Computed values

bare anatase TiO2(101), surface Ti atom (bonded to 5 O, and to Cl of the adsorbate; 0.7 Å below the adsorbate-free surface's top heavy atom; one of 2 alike) beside intact adsorbed TaCl5, coverage 0.86 per nm²; r2SCAN ΔSCF on r2SCAN+rVV10 geometries (remark: its lab check passed, but had no case like this; less sure for a transition metal in a compound); initial-state part of the Ti 2p3/2 shift (relative to the substrate's own line) -0.21 eV